DFT results

compound & space group & system & theory & density of states N(E) averaged over approximately E_F ± 0.2 eV [states/eV per atom] \\
\hline
Hf2Ti2NbN5 & R-3m & (0001)-plane biaxial strain: -1.2% & GAM & 0.368 \\
Al3SbAs2 & P-3m1 & - & HSE06 & 0.244 \\